hydroxylated monoclinic HfO2(-111), with 2.3 terminal OH and 2.3 bridging OH per nm², surface Hf atom (bonded to 6 O, and to O of the adsorbate; 1.8 Å below the adsorbate-free surface's top heavy atom) beside intact adsorbed tBuOH, coverage 0.76 per nm² | PBEsol ΔSCF on r2SCAN+rVV10 geometries (remark: its lab check passed, but had no case like this; its calibration, in a metal, may not carry over; less sure for a transition metal in a compound) | core-level Hf 4f7/2 binding energy (from the vacuum level of the adsorbate-free surface, calibrated to one measured line): 21.20 eV